Calculated properties

1. In0.1875Ga0.8125P/Ge on Ge(110): HSE06 + spin-orbit coupling valence-band offset (In0.1875Ga0.8125P minus Ge) -0.930 eV, calculated bandgap of In0.1875Ga0.8125P 1.915 eV, calculated bandgap of Ge 0.716 eV
2. Ru in place of Ni at the interface of NiGe(001) on Ge(001), 1.03×10¹⁴ per cm²: HSE06 hybrid DFT (remark: the contact is strongly strained; an idealized interface; the same calculation in r2SCAN failed its lab check) segregation energy from bulk NiGe -0.36 eV
3. IrO2(110) [P42/mnm] on ZnSb(001) [Pbca]: r2SCAN+rVV10 (remark: this method failed a lab check: work of separation) ideal work of separation 1.92 J/m^2
4. MoO3(100) [Pnma] covered by WC(10-11) [P-6m2]: r2SCAN+rVV10 with HSE06 band edges (remark: this method failed a lab check: a barrier's change between two metals on one substrate) n-type SBH 0.18 eV, p-type SBH 3.03 eV
5. a-ZrO2–largely disordered La3Mg interface: r2SCAN meta-GGA (remark: a learned potential made the glass) work function of the separated electrode 2.814 eV, unrelaxed W_sep 3.723 J/m^2
6. Pca21 HfO2(100) on Fd-3m C(100): r2SCAN+rVV10 with HSE06 band edges valence-band offset (HfO2 minus C) -3.48 eV, conduction-band offset (HfO2 minus C) -2.74 eV [lab value: C on HfO2: Schottky barrier for electrons = 2.05 eV (graphene contact); the interface of C with HfO2: valence band offset = 2.6 eV (C's edge is the higher, 120 C ALD film on H-terminated diamond)]
7. ThSe(100) [Fm-3m] on BaZrN2(001) [P4/nmm]: r2SCAN+rVV10 (remark: this method failed a lab check: work of separation) ideal work of separation 1.40 J/m^2
8. a-Ti0.9Ga0.1O1.95/4H-SiC: dielectric-dependent PBE0 (remark: a learned potential made the glass) calculated electronic band gap of the insulating layer 4.772 eV
9. CaSe(100) [Fm-3m] covered by TiSi2(001) [Cmcm]: r2SCAN+rVV10 with HSE06 band edges (remark: this method failed a lab check: a barrier's change between two metals on one substrate) n-type SBH 1.32 eV, p-type SBH 1.53 eV
10. Zr3GeO8(101) [I-42m] covered by TaSi2(10-10) [P6422]: r2SCAN+rVV10 with HSE06 band edges (remark: this method failed a lab check: a barrier's change between two metals on one substrate) n-type SBH 1.19 eV, p-type SBH 4.52 eV
11. CaCrO4(110) [I41/amd]/La2O3(0001) [P-3m1] junction: r2SCAN+rVV10 with HSE06 band edges valence-band offset (CaCrO4 minus La2O3) -1.73 eV, conduction-band offset (CaCrO4 minus La2O3) -3.44 eV
12. YAg/CdTe(001): r2SCAN meta-GGA interface energy per unit area -0.90 J/m^2
13. HfNi2Si2/4H-SiC(000-1): r2SCAN meta-GGA interface energy per unit area 1.36 J/m^2
14. Ti(0001) [P63/mmc] on TaO2(100) [P42/mnm]: r2SCAN+rVV10 ideal work of separation 4.18 J/m^2, smallest cross-interface atomic separation 2.03 Å, ΔΦ (Ti relative to TaO2) 0.47 eV
15. NiSi/Si(111), with segregated B: r2SCAN meta-GGA interface energy per unit area 1.29 J/m^2
16. a-SiO2–AgSc interface: r2SCAN with HSE06 band edges (remark: a learned potential made the glass; doubtful) p-type SBH 5.846 eV
17. Ag3PS4(010) [Pmn21]/BeSe(111)A [F-43m] junction: r2SCAN+rVV10 with HSE06 band edges valence-band offset (Ag3PS4 minus BeSe) -0.15 eV, conduction-band offset (Ag3PS4 minus BeSe) -1.19 eV
18. bilayer SnS2: r2SCAN+rVV10 normal stiffness 44.3 GPa/nm, shear stiffness Ks 15.6 GPa/nm, gap between the layers' outermost nuclei 3.055 Å
19. CuBSe2(101) [I-42d] covered by BaMoO3(110) [Pm-3m]: r2SCAN+rVV10 with HSE06 band edges (remark: this method failed a lab check: a barrier's change between two metals on one substrate) n-type SBH 1.47 eV, p-type SBH 0.88 eV
20. Co2MnSi(111) [Fm-3m] on CdF2(111) [Fm-3m]: r2SCAN+rVV10 (remark: this method failed a lab check: work of separation) ideal work of separation 1.47 J/m^2
21. a-Ca0.6Hf0.4O1.4/InAs: dielectric-dependent PBE0 (remark: a learned potential made the glass; this method failed its lab check) calculated electronic band gap of the insulating layer 5.956 eV
22. a-HfO2–crystalline TaVN2 interface, interfacial oxygen 7 nm⁻²: r2SCAN meta-GGA (remark: a learned potential made the glass; this method failed its lab check) metal gate effective work function 5.187 eV
23. Mo0.5W0.5S2 on MoTeSe: r2SCAN+rVV10 with HSE06 band edges (remark: this method failed a lab check: barrier for holes) valence-band offset (MoTeSe minus Mo0.5W0.5S2) 0.298 eV
24. a-HfO2–Ag3Ta interface: r2SCAN with HSE06 band edges (remark: a learned potential made the glass; doubtful) p-type SBH 3.975 eV